First-principles data

cubic V2MoCo [Fm-3m, #225], neutral vacant cobalt site (Va_Co), pure-element reservoirs, 32-atom supercell; DFT-PBEsol; formation enthalpy: 3.0 eV
tetragonal ZrAu [P4/mmm, #123]; MACE-MPA-0 (machine-learned potential); ΔH_f: -0.5 eV/atom
hexagonal YScCSe [P63mc, #186]; DFT-r2SCAN; length of lattice vector a: 3.642 Å; cell length c: 12.77 Å
monoclinic Ta2NbW4 [Cm, #8], neutral niobium antisite on the tantalum site (Nb_Ta) (14-fold site), 28-atom host supercell; OFR2; N(E) within ~0.4 eV of E_F: 0.667 states/eV per atom
monoclinic CdAl4SbAs2PSe [Pm, #6]; PET-OMAD-S (machine-learned potential); speed of sound (shear waves, polycrystal): 2.722 km s⁻¹; Θ_D (elastic): 311.9 K
tetragonal Pb4GeTe5 (100) surface [I4, #79], 15.0 Å slab; DFT-HSE06; ionization energy: 5.0 eV
Ca2YCu2 [P4/mbm], neutral O interstitial, 30-atom cell, from the pure elements; DFT-r2SCAN; formation enthalpy: -6.2 eV
rhombohedral YTl2GaI6 [R3, #146], neutral hydrogen in an interstitial position (H_i), pure-element reservoirs, 30-atom supercell; SevenNet-l3i5 (machine-learned potential); formation enthalpy: 0.8 eV
monoclinic Nb5SiAs2 [C2/c, #15], neutral hydrogen in an interstitial position (H_i), 32-atom host supercell; DFT-HSE06; N(E) within ~0.4 eV of E_F: 0.426 states/eV per atom
monoclinic Sc6SbSe5 [C2/m, #12], tellurium incorporated on the selenium sublattice (Te_Se) (site 1 of 3), 1 of 20 replaced; BEEF-vdW (remark: doubtful: it includes the strain energy of another functional's geometry); substitution energy: 1.1 eV
Ti2In [Cmcm]; r²SCAN+SOC; N(E) within ~0.2 eV of E_F: 0.860 states/eV per atom
tetragonal Cd4Se3Te [P-4m2, #115], neutral tellurium antisite on the selenium site (Te_Se) (site 2 of 2), 32-atom host supercell; DFT-HSE06; theoretical width of the largest electronic gap close to E_F: 1.334 eV; theoretical E_gap (HOMO-LUMO): 1.334 eV
Mg2InGa [P4/mmm], neutral Ga vacancy, 32-atom cell, from the pure elements; revTPSS (remark: doubtful: it includes the strain energy of another functional's geometry); formation enthalpy: 0.9 eV
monoclinic Hg2As3Br (100) surface [C2/c, #15], 8.0 Å slab; DFT (LDA); theoretical direct gap E_g,dir: 1.597 eV
orthorhombic Pb3Sn2S4Se [Imm2, #44], neutral vacant tin site (Va_Sn) (site 2 of 2), pure-element reservoirs, 30-atom supercell; BEEF-vdW; formation enthalpy: 1.4 eV
rock salt YSb (001) surface [Fm-3m, #225], 15.3 Å slab; r²SCAN+rVV10; work function φ: 4.1 eV
monoclinic Pd2AuAg2In2 [C2/m, #12]; DFT-PBEsol; N(E) within ~0.4 eV of E_F: 0.322 states/eV per atom
rhombohedral La4Zr3O12 [R-3, #148], neutral vacant zirconium site (Va_Zr) (site 1 of 2), 38-atom host supercell; r²SCAN+D3(BJ)-ATM; theoretical width of the largest electronic gap close to E_F: 3.661 eV; theoretical E_gap (HOMO-LUMO): 0.000 eV
rhombohedral YTl2InBr6 [R3, #146], cadmium incorporated on the thallium sublattice (Cd_Tl) (site 2 of 2), 1 of 6 replaced; DFT-PBEsol; net spin magnetisation per cell: 1 μB; maximum site-projected spin moment: 0.430 μB
D011 NiAl3; DFT (LDA); N(E) within ~0.4 eV of E_F: 0.289 states/eV per atom
Cd7ZnS6Se2 [P3m1]; TASK; theoretical width of the largest electronic gap close to E_F: 2.302 eV; theoretical E_gap (HOMO-LUMO): 2.302 eV
trigonal ScAgTe2 (10-10) surface [P-3m1, #164], 10.8 Å slab; DFT-HSE06; electron affinity: 4.4 eV
rhombohedral Zr3O (10-10) surface [R-3c, #167], 4.8 Å slab; DFT-r2SCAN; theoretical bandgap energy: 0.0 eV
trigonal InGa5S6 [P3m1, #156], zinc incorporated on the indium sublattice (Zn_In), 1 of 4 replaced; DFT (LDA) (remark: doubtful: it includes the strain energy of another functional's geometry); substitution energy: 0.7 eV